r2SCAN meta-GGA predicts that Sr4Ca3Sn3N2 (001) (Cmmm) (terminated by Sr2Ca3N2 over Sr2Sn3) has an electron work function of 2.88 eV.
r2SCAN meta-GGA gives Zr3Al2 (101) (P42/mnm) (terminated by ZrAl over Zr) an electron work function of 3.90 eV.
r2SCAN meta-GGA predicts that CaAuSn (101) (Imm2) (terminated by half a plane of Ca over Ca and 2 Sn) has an electron work function of 2.49 eV.
r2SCAN meta-GGA gives the (101) surface of CaLaIr2Ga (Imm2) (ending in half a plane of Ga over Ca) an electron work function of 2.92 eV.
r2SCAN meta-GGA gives Ca3Ir3Zn (001) (Cmcm) (terminated by Ca over Ir) an electron work function of 2.84 eV.
r2SCAN meta-GGA gives the (101) surface of MnFeAl2 (I4/mmm) (ending in Al over Fe) an electron work function of 4.48 eV.
r2SCAN meta-GGA predicts that Y2Ni3Si5 (110) (Ibam) (terminated by Si over 2 Ni) has an electron work function of 4.68 eV.
r2SCAN+rVV10 predicts that In4Se3S2 (100) (C2/m) (terminated by In over Se) has an electron work function of 4.97 eV.
r2SCAN meta-GGA predicts that Ta14AuS2 (0001) (R-3) (terminated by Ta3S over Ta) has an electron work function of 3.89 eV.
r2SCAN meta-GGA gives BaBi2O6 (111) (Fddd) (terminated by O over O, Ba and O) an electron work function of 5.00 eV.
r2SCAN meta-GGA predicts that YMn2Si2 (101) (I4/mmm) (terminated by Mn over Si) has an electron work function of 4.09 eV.
r2SCAN meta-GGA gives the (101) surface of Ba3Ga3Si (Imm2) (ending in Ba over Si) an electron work function of 2.44 eV.